DFT results

Crystal & Space group & Theory & Density ρ [g/cm^3] & Mean nearest-neighbour (NN) spacing [Å] & Unit cell dimension a [Å] & Length of lattice vector c [Å] & avg. NN distance at the Ru site (12 neighbors) [Å] \\
\hline
trigonal Ru$_2$Ti$_4$CN & P$\bar{3}$m1 & r²SCAN & 7.003 & 2.240 & 2.963 & 13.09 & 2.814 \\